DFT results

Q: What does DFT (r2SCAN) give for WCo4Pt (F-43m, No. 216)?
A: The theoretical density is 13.96 g/cc, the average nearest-neighbour interatomic distance is 2.476 Å, the cell length a is 6.637 Å and the avg. distance from W to its 16 NNs is 2.782 Å.

Q: What does DFT (r2SCAN) give for TaTi (P-6m2, No. 187) (3 + 3 superlattice)?
A: The theoretical density is 10.61 g/cc, the average nearest-neighbour interatomic distance is 2.895 Å, the cell length a is 2.912 Å, the lattice constant c is 14.63 Å, the avg. distance from Ti to its 12 NNs is 2.909 Å and the avg. distance from Ta to its 12 NNs is 2.965 Å.